Computed values

| Compound | Symmetry | Theory | Result |
|---|---|---|---|
| Y6Au2Se3S | C2/m | DFT (r2SCAN) | calculated band gap Eg 0.00 eV |
| CuPt6Pd | P4/mmm, No. 123 | DFT (r2SCAN) | Drude plasma energy ħΩ_p 5.71 eV; root-mean-square Fermi velocity 4.30 ×10⁵ m/s; product of resistivity and mean free path 7.35 ×10⁻¹⁶ Ω m²; lowest plasma frequency ωp 5.29 eV; ωp,max 5.92 eV; ρλ along the most favorable axis 6.97 ×10⁻¹⁶ Ω m² |